Calculated properties

1. rock-salt NbN(100) on a Cu2CdSnTe4(001) substrate: r2SCAN+rVV10 (remark: this method failed a lab check: work of separation) interface separation energy 0.989 J/m2
2. La2BiO2(103) on a cubic TaN(100) substrate: r2SCAN+rVV10 interface separation energy 1.60 J/m2, closest atomic contact across the interface 2.04 Å, Φ(La2BiO2) − Φ(TaN) 0.424 eV
3. LaZn(100) on a SiSe2(010) substrate: r2SCAN+rVV10 (remark: this method failed a lab check: work of separation) interface separation energy 2.42 J/m2
4. Fm-3m Au(110) on I-42d CuInSe2(110): r2SCAN+rVV10 (remark: this method failed a lab check: work of separation) interface separation energy 1.23 J/m2
5. ZnTe(110) on a NbRuSb(110) substrate, coincidence cell 2: r2SCAN+rVV10 interface separation energy 1.33 J/m2, closest atomic contact across the interface 2.47 Å, interface dipole (ID) 0.282 eV
6. Fm-3m Al(111) on P63/mmc TaS2(0001): r2SCAN+rVV10 interface separation energy 1.12 J/m2, closest atomic contact across the interface 2.48 Å, Φ(Al) − Φ(TaS2) -1.92 eV
7. Mg(0001) on a monoclinic MoO2(010) substrate: r2SCAN+rVV10 interface separation energy 2.07 J/m2, closest atomic contact across the interface 1.95 Å, Φ(Mg) − Φ(MoO2) -2.22 eV
8. V(110) in contact with S-terminated Ti2SC(0001): r2SCAN+rVV10 work of interfacial separation per unit area 3.77 J/m2, W_ad (capped at 2γ_metal) 3.77 J/m2, wetting angle 73.1 °, equilibrium interface separation d_eq 1.75 Å
9. Pd7Se2(100) on a La2O2S(0001) substrate: r2SCAN+rVV10 (remark: this method failed a lab check: work of separation) interface separation energy 1.27 J/m2
10. Pt(100) on a Hf5Te4(110) substrate, coincidence cell 2: r2SCAN+rVV10 interface separation energy 2.99 J/m2, closest atomic contact across the interface 2.54 Å, Φ(Pt) − Φ(Hf5Te4) 2.37 eV
11. RuO2(110) on a Lu2Si2O7(010) substrate, coincidence cell 2: r2SCAN+rVV10 (remark: this method failed a lab check: work of separation) interface separation energy 0.844 J/m2
12. CsBr(110) on a Cu2O(110) substrate, coincidence cell 2: r2SCAN+rVV10 interface separation energy 0.792 J/m2, closest atomic contact across the interface 2.30 Å, interface dipole (ID) -1.43 eV
13. P42/mnm MoO2(001) on Fm-3m TiN(100): r2SCAN+rVV10 interface separation energy 2.05 J/m2, closest atomic contact across the interface 1.93 Å, Φ(MoO2) − Φ(TiN) 1.37 eV
14. Al(111) on a Cu2O(111) substrate: r2SCAN+rVV10 (remark: this method failed a lab check: work of separation) interface separation energy 2.11 J/m2
15. ScAuSn(110) on a ZnSe(110) substrate: r2SCAN+rVV10 interface separation energy 1.14 J/m2, closest atomic contact across the interface 2.48 Å, interface dipole (ID) -0.209 eV
16. bilayer AgAlP2Se6: r2SCAN+rVV10 (remark: this method failed a lab check: work of separation) separation work 0.253 J/m2